{"formula": "CaIn2O4", "sg": "Pnma", "case": "(100) surface plane, slab: large", "xc": "the study of adsorption in HSE06 (starting from r2SCAN's structures)", "HSE06 adsorption energy of CO [eV]": -0.24}
{"formula": "NbW", "sg": "Cmmm", "case": "(001) surface plane", "xc": "the study of adsorption in HSE06 (starting from r2SCAN's structures)", "HSE06 adsorption energy of CO [eV]": -2.37}